pristine (101) face of TiO$_2$ in the anatase structure, ordered monolayer of the thiol C8H18S (R-SH → RS* + H*, R = octyl, H* on a surface anion), molecular coverage 3.45 nm⁻², 2 per periodic cell; r2SCAN+rVV10 on rev-vdW-DF2 geometries (remark: this kind of calculation missed its lab check; such changes were mostly too negative; protons moved, so the layer isn't quite the equation's product); change in work function on coating (the step in the vacuum level, with no band bending) -1.57 eV
clean TiN(100), ordered monolayer of the phosphonic acid C10H6F17O3P (R-PO(OH)2 → RPO3H* + ½ H2, R = 1H,1H,2H,2H-perfluorodecyl), molecular coverage 3.2 nm⁻², 2 per periodic cell; BEEF-vdW on rev-vdW-DF2 geometries (remark: this kind of calculation missed its lab check; such changes were mostly too negative); change in work function on coating 1.73 eV
bare W(110) surface, ordered monolayer of the thiol C12H23F3S (R-SH → RS* + ½ H2, R = 12,12,12-trifluorododecyl), molecular coverage 4.04 nm⁻², 2 per periodic cell; rev-vdW-DF2 (remark: this kind of calculation missed its lab check; such changes were mostly too negative); change in work function on coating -0.98 eV
hydroxylated α-Al2O3(0001), with 15.3 bridging OH per nm², ordered monolayer of the silanetriol C8H20O3Si (O-H* + R-Si(OH)3 → O-Si(OH)2R* + H2O, R = octyl), 5.11 molecules per nm², 1 per cell; r2SCAN+rVV10 on rev-vdW-DF2 geometries (remark: this kind of calculation missed its lab check; such changes were mostly too negative; the silanes aren't cross-linked); change in work function on coating (the step in the vacuum level, with no band bending) 1.05 eV